Simulation summary

compound & space group & case & theory & remark & result \\
\hline
Ta$_{7}$Ir$_{6}$ & R-3m, No. 166 & (10-11) facet, 8.9 Å thick layer & DFT-PBEsol & - & surface energy 3.07 J/m² \\
D024 TiPd$_{3}$ & - & Pb substituting for Ti (PbTi) (site 2 of 2), 1 of 12 replaced & DFT (r2SCAN) & - & substitutional energy 1.51 eV \\
K2YO6I & Fm-3m & (110) surface, 11.6 Å film & HSE12 & - & calculated E$_{g}$ (direct) 3.975 eV \\
CdCo$_{2}$F$_{6}$ & P-31m, No. 162 & - & BLYP & - & largest local spin magnetic moment μ$_{spin}$ 2.672 μ_B \\
Ce$_{4}$N$_{2}$Se$_{3}$ & - & (110) slab, around 8 Å in thickness & DFT-PBEsol & - & electronic density of states near the Fermi level (within about 0.2 eV) 2.995 states/eV per atom; spin polarization ratio near the Fermi energy 87.45 %; largest local spin magnetic moment μ$_{spin}$ 0.759 μ_B \\
Ni4Cu3Al & Pmm2 & neutral Ni-on-Al antisite, 32-atom cell & DFT (r2SCAN) & - & electronic density of states near the Fermi level (within about 0.4 eV) 0.876 states/eV per atom \\
ordered SnS$_{1.6}$Se$_{0.4}$ & C2/m, No. 12 & - & rVV10 & doubtful & conduction-band effective mass 0.37 m_0 \\
Ag4Si & Cc & Al substituting for Si, 1 in 6 & BEEF-vdW & - & electronic density of states near the Fermi level (within about 0.4 eV) 0.226 states/eV per atom \\
SiC$_{3}$O$_{8}$ & C2, No. 5 & - & DFT-PBEsol & - & formation enthalpy -1.43 eV per atom \\
B2 TiRu & Pm-3m, No. 221 & Na substituting for Ti (NaTi), 1 of 16 replaced & r2SCAN+rVV10 & doubtful: it includes the strain energy of another functional's geometry & substitutional energy 3.86 eV \\
Cu$_{2}$CdSiS$_{2}$Te$_{2}$ & Fmm2, No. 42 & (110) facet, 14.4 Å thick layer & DFT-PBEsol & - & conduction band minimum below the vacuum level 4.26 eV \\
SrPd$_{4}$Si$_{2}$ & P4$_{2}$/mnm, No. 136 & (001) facet, 9.4 Å thick layer & mTASK & - & E$_{vac}$ − E$_{F}$ 3.08 eV \\
Fe$_{5}$Si & P-3m1, No. 164 & (10-10) facet, 6.8 Å thick layer & DFT (r2SCAN) & - & electronic density of states near the Fermi level (within about 0.2 eV) 0.607 states/eV per atom; spin polarization ratio near the Fermi energy -30.16 %; largest local spin magnetic moment μ$_{spin}$ 2.828 μ_B \\
Pd$_{2}$Ni$_{6}$N & Fm-3m, No. 225 & - & MGGAC & - & electronic density of states near the Fermi level (within about 0.2 eV) 1.251 states/eV per atom \\
VSn$_{2}$ & P6$_{2}$22, No. 180 & (0001) facet, 4.9 Å thick layer & DFT-PBEsol & doubtful & electronic density of states near the Fermi level (within about 0.2 eV) 1.129 states/eV per atom \\
PtAu$_{3}$ & Pmm2, No. 25 & neutral C interstitial defect ($\mathrm{C_{i}}$), simulation box of 32 atoms & r2SCAN+rVV10 & - & electronic density of states near the Fermi level (within about 0.4 eV) 0.368 states/eV per atom \\
Na3YCl6 & R-3 & - & DFT-PBEsol & doubtful & directionally averaged hole effective mass (harmonic mean) 1.223 m_0 \\
SrTaNO2 & I4cm & neutral N vacancy, 40-atom cell, from the pure elements & DFT (r2SCAN) & - & ΔE$_{f}$ 3.73 eV \\
Rb$_2$KAu$_3$Bi$_2$ & R$\bar{3}$m & neutral antisite Rb on the K sublattice, 32-atom cell, from the pure elements & GAM & doubtful: it includes the strain energy of another functional's geometry & ΔE$_{f}$ -0.05 eV \\
La$_{3}$GeS$_{2}$ & P-3m1, No. 164 & (11-20) facet, 6.4 Å thick layer & hybrid DFT (HSE06) & - & electronic density of states near the Fermi level (within about 0.2 eV) 0.503 states/eV per atom \\
Ca$_{5}$Ag & C2/m, No. 12 & neutral Ca vacancy (VCa) (12-fold site), in the calcium-rich limit, using a cell of 36 atoms & hybrid DFT (HSE06) & doubtful: it includes the strain energy of another functional's geometry & ΔE$_{f}$ 0.96 eV \\
Sb2Se2Te & R-3m & As substituting for Sb, 1 in 14 & DFT (LDA) & doubtful: it includes the strain energy of another functional's geometry & substitutional energy 0.53 eV \\
MnFeSi$_{2}$ & Fm-3m, No. 225 & Re substituting for Mn (ReMn), 1 of 8 replaced & optB86b-vdW & - & electronic density of states near the Fermi level (within about 0.4 eV) 0.722 states/eV per atom \\
Ti$_{4}$W$_{4}$C$_{5}$ & R3m, No. 160 & Hf substituting for Ti (HfTi) (3-fold site), 1 of 8 replaced & SCAN+rVV10 & - & electronic density of states near the Fermi level (within about 0.4 eV) 0.437 states/eV per atom \\
Ta$_{3}$Mo$_{2}$Rh & - & (010) slab, approximately 13 Å thick, {110} in cubic notation, with manganese replacing the outermost molybdenum & hybrid DFT (HSE06) & - & calculated E$_{g}$ 0.00 eV \\
SrCuZn$_{3}$ & C2/c, No. 15 & Na substituting for Sr (NaSr), 1 of 6 replaced & DFT-PBEsol & - & electronic density of states near the Fermi level (within about 0.4 eV) 0.478 states/eV per atom \\
Ca$_{2}$SnTe$_{3}$ & Immm, No. 71 & - & DFT-PBEsol & - & calculated width of the largest electronic gap close to E$_{F}$ 1.143 eV; calculated HOMO-LUMO energy gap ΔE$_{HL}$ 1.143 eV \\
La$_{2}$Pd$_{4}$Ge$_{3}$As & P4mm, No. 99 & neutral Ge vacancy (VGe) (site 3 of 3), pure-element reservoirs, 30-atom supercell & DFT-PBEsol & - & ΔE$_{f}$ 2.22 eV \\
ScMnCo$_{2}$C & P2/m, No. 10 & neutral C vacancy (VC), simulation box of 30 atoms & BEEF-vdW & - & electronic density of states near the Fermi level (within about 0.4 eV) 0.704 states/eV per atom; spin polarization ratio near the Fermi energy -43.74 %; cell spin magnetic moment 15.83 μ_B; largest local spin magnetic moment μ$_{spin}$ 2.461 μ_B \\
AlB2 & P6/mmm & O substituting for B, 3.12% O & DFT (r2SCAN) & - & electronic density of states near the Fermi level (within about 0.4 eV) 0.123 states/eV per atom \\
W$_{2}$MoSiC$_{4}$ & P3m1, No. 156 & neutral antisite Si on the Mo sublattice (SiMo), simulation box of 32 atoms & hybrid DFT (HSE06) & - & electronic density of states near the Fermi level (within about 0.4 eV) 0.370 states/eV per atom \\
CaNi2AlGa & F222 & - & DFT-PBEsol & - & electronic density of states near the Fermi level (within about 0.4 eV) 0.576 states/eV per atom; mixing energy relative to CaNi$_{2}$Ga$_{2}$ and CaNi$_{2}$Al$_{2}$ in the I4/mmm structure 0.438 meV/atom \\